First-principles data

r2SCAN+rVV10 predicts that Hf₁₈.₄Zr₁₁.₂Al₄.₄O₆₅.₉ glass (remark: a learned potential made the glass) has a ⟨Z*⟩ of Al of 3.09 e, a ⟨Z*⟩ of Hf of 5.03 e, a ⟨Z*⟩ of O of -2.47 e and a ⟨Z*⟩ of Zr of 5.09 e.
r2SCAN+rVV10 predicts that amorphous Al61La25Zr14 oxide (remark: a learned potential made the glass) has a ⟨Z*⟩ of Al of 2.77 e, a ⟨Z*⟩ of La of 4.03 e, a ⟨Z*⟩ of O of -2.14 e and a ⟨Z*⟩ of Zr of 4.66 e.